DFT results

When the reaction Al(CH3)3* → Al vacancy + Al(CH3)3(g) at a top Al atom (originally bonded to 4 F and 2 O) on amorphous AlOF (in a rebuilt form of the surface, 1.39 nm² cell) is calculated with ωB97M-V//r²SCAN+rVV10 (remark: not checked against measurements; a state may be metastable; one site of one small amorphous model), the desorption energy of the etch product is 2.29 eV.
When the reaction Ni(PMe3)2* + 2 Cl* → NiCl2(PMe3)2(g) at the added Ni atom (originally bonded to 4 Cl) on NiCl2(10-14) with one added NiCl2 unit (1.44 nm² cell) is calculated with RPBE//r²SCAN+rVV10 (remark: not checked against measurements; another spin state is close in energy), the desorption energy of the etch product is -0.43 eV.
We ran ωB97M-V//r²SCAN+rVV10 on the reaction Mg(Me2amd)2* + 2 H* (on O) → Mg vacancy holding 2 H + Mg(Me2amd)2(g) (Me2amd = N,N'-dimethylacetamidinate) at a top Mg atom (originally bonded to 5 O) on bare MgO(100) (1.41 nm² cell) (remark: not checked against measurements; a state may be metastable) and found that its desorption energy of the etch product is 2.94 eV.
We ran HSE06-D3(BJ)//r²SCAN+rVV10 on the reaction In(C2H5)3* → In vacancy + In(C2H5)3(g) at a top In atom (originally bonded to 3 O and 3 F) on fluorinated (111) facet of bixbyite In<sub>2</sub>O<sub>3</sub> carrying 3.4 F per square nanometre (1.78 nm² cell) (remark: not checked against measurements; a state may be metastable) and found that its desorption energy of the etch product is 1.50 eV.
We ran HSE06-D3(BJ)//r²SCAN+rVV10 on the reaction La(acac)3* → La vacancy + La(acac)3(g) at a top La atom (originally bonded to 9 F) on LaF3(0001) (1.33 nm² cell) (remark: not checked against measurements; a state may be metastable) and found that its desorption energy of the etch product is 4.74 eV.
We ran rev-vdW-DF2//r²SCAN+rVV10 on the reaction LiI* → Li vacancy + LiI(g) at a top Li atom (originally bonded to 5 F) on LiF(100) slab (1.18 nm² cell) (remark: not checked against measurements) and found that its desorption energy of the etch product is 2.86 eV.
We ran rev-vdW-DF2//r²SCAN+rVV10 on the reaction Y(hfac)3* → Y vacancy + Y(hfac)3(g) at a top Y atom (originally bonded to 8 F) on YF<sub>3</sub>(010) slab (1.66 nm² cell) (remark: not checked against measurements; a state may be metastable; crowded by its periodic images) and found that its desorption energy of the etch product is 2.58 eV.
We ran HSE06-D3(BJ)//r²SCAN+rVV10 on the reaction Mg(NMe2)2* → Mg vacancy + Mg(NMe2)2(g) at a top Mg atom (originally bonded to 5 F) on MgF2(110) (1.58 nm² cell) (remark: not checked against measurements; a state may be metastable) and found that its desorption energy of the etch product is 3.67 eV.